Computed values

Q: What does PBEsol + Boltzmann transport give for hcp Ru(0001) under a thin melt-quenched Ta layer (26 atoms/nm² layer, averaged over 2 samples, 101 Å² surface cell) (remark: the same calculation in r2SCAN missed its lab check; a learned potential made the layer; so thin a layer can crystallize, which makes the result depend on the cell)?
A: The diffusivity of surface scattering, 1 - p (0 if perfectly specular) is 0.615 and the surface-scattering contribution to the resistivity–thickness product per surface, thick-film limit is 4.42 μΩ cm nm.

Task: estimate the LAK + Boltzmann transport result for Mo/Si-terminated A15 Mo3Si(100) with one adsorbed H atom per cell (95 Å² surface cell) (remark: the same calculation in r2SCAN missed its lab check on pure metals).
Answer: diffusivity of surface scattering, 1 - p (0 if perfectly specular) 0.292, resistivity increase due to surface scattering times film thickness, per surface, for thick films, averaged over the direction of current flow 5.88 μΩ cm nm, excess resistivity–thickness product per surface in the thick-film limit, along the less resistive of two orthogonal in-plane directions 5.87 μΩ cm nm, single-surface Δρ × thickness of a thick film, current along the less conductive of two orthogonal surface axes 5.89 μΩ cm nm, σ_diff per defect 18.3 Å² and surface-defect resistivity increase times thickness, referred to the clean surface, per 1 nm⁻² of defects 3.69 μΩ cm nm

Task: estimate the PBEsol + Boltzmann transport result for Si-terminated fluorite CoSi2(111) with 8.2 H atoms per nm², deposited at random and annealed (mean of 2 samples, cut with its top layer 0.77 Å above the next (Co) layer, 147 Å² surface cell) (remark: the same calculation in r2SCAN missed its lab check on pure metals).
Answer: diffusivity of surface scattering, 1 - p (0 if perfectly specular) 0.580 and surface-scattering contribution to the resistivity–thickness product per surface, thick-film limit 10.77 μΩ cm nm

Q: What does LAK + Boltzmann transport give for CsCl-type RuAl(110) roughened by a two-layer-high mound of about one monolayer of its own atoms (slab supercell with a 101 Å² surface area per side) (remark: the same calculation in r2SCAN missed its lab check on pure metals)?
A: The diffusivity of surface scattering, 1 - p (0 if perfectly specular) is 0.815, the resistivity increase due to surface scattering times film thickness, per surface, for thick films, averaged over the direction of current flow is 8.93 μΩ cm nm, the (ρ − ρ_bulk)·d per surface of a thick film, current parallel to [001] is 4.78 μΩ cm nm and the (ρ − ρ_bulk)·d per surface of a thick film, current parallel to [1-10] is 13.08 μΩ cm nm.